Within MACE-MPA-0 (machine-learned potential), IrTiSc [Pnma] is found to have an enthalpy of formation of -0.8 eV/atom. Within PET-OMAD-S (machine-learned potential), ZrSe2 [Fd-3m] is found to have an enthalpy of formation of -1.3 eV/atom. TaHfZr2C2N2 [C2/m] was studied in PET-MAD-S 1.6 (machine-learned potential), where its enthalpy of formation equals -1.4 eV/atom. Within revTPSS, SnPb2STe2 [P-3m1] (remark: doubtful: it includes the strain energy of another functional's geometry) is found to have an enthalpy of formation of -0.4 eV/atom.